Simulation summary

HSE predicts that a (1 0 0)-oriented TaRhCoZn surface (space group I-4m2, tetragonal) (4.0-Å-thick slab) (remark: doubtful: it includes the strain energy of another functional's geometry) has a surface energy of 2.33 J/m².
GGA-PBEsol gives a (1 0 0)-oriented Cs2CdGeTe4 surface (space group I-42m, tetragonal) (9.0-Å-thick slab) a surface energy of 0.18 J/m².
WC gives a (0 0 1)-oriented PoSe3 surface (space group Im-3m, cubic) (14.7-Å-thick slab) (remark: doubtful: it includes the strain energy of another functional's geometry) a surface energy of 0.30 J/m².
GGA-PBEsol predicts that a (1 0 1)-oriented TaMoN surface (space group P4/nmm, tetragonal) (8.6-Å-thick slab) has a surface energy of 3.53 J/m².
r²SCAN+SOC predicts that a (0 1 0)-oriented Pb5SSe2Te2 surface (space group I4mm, tetragonal) (9.3-Å-thick slab) (remark: doubtful: it includes the strain energy of another functional's geometry) has a surface energy of 0.20 J/m².
r²SCAN+SOC gives a (0 0 1)-oriented LaVO4 surface (space group I4_1/a, tetragonal) (14.8-Å-thick slab) (remark: doubtful: it includes the strain energy of another functional's geometry) a surface energy of 0.73 J/m².
HISS predicts that a (0 0 1)-oriented BaPdIn surface (space group C2/m, monoclinic) (5.7-Å-thick slab) (remark: doubtful: it includes the strain energy of another functional's geometry) has a surface energy of 0.41 J/m².
r²SCAN+D3(BJ)+SOC gives a (1 0 0)-oriented Sc2Cu2In surface (space group P4/mbm, tetragonal) (10.7-Å-thick slab) a surface energy of 1.91 J/m².
MACE-MPA-0 (machine-learned potential) predicts that a (11-20)-oriented Ir2CoAl surface (space group P3m1, trigonal) (4.1-Å-thick slab) has a surface energy of 2.18 J/m².
r²SCAN predicts that a (10-10)-oriented Mg2RhAl3 surface (space group P6_3/mmc, hexagonal) (9.1-Å-thick slab) has a surface energy of 1.01 J/m².
HISS gives a (11-20)-oriented ZrCuSn surface (space group P-6m2, hexagonal) (8.8-Å-thick slab) (remark: doubtful: it includes the strain energy of another functional's geometry) a surface energy of 1.61 J/m².
r²SCAN gives the (100) surface of MgHgS2 (space group Pna21) (14.2 Å film) a surface energy of 0.41 J/m².